Simulation summary

When CrAu5 [P4/mmm] is calculated with PBEsol (remark: not the ground state), the formation energy per atom is 0.1 eV/atom.
We ran PBEsol on Y2Pt3Zn [No. 166] and found that its formation energy per atom is -1.0 eV/atom.
We ran SCAN on Ti6RhTe2 [No. 189] and found that its formation energy per atom is -0.6 eV/atom.
When Lu2ZrN3 [No. 164] is calculated with BLYP, the formation energy per atom is -1.8 eV/atom.